Calculated properties

We ran PBEsol+D3 on BaPbF4 (P4/mmm) and found that its bulk modulus B0 is 76 GPa.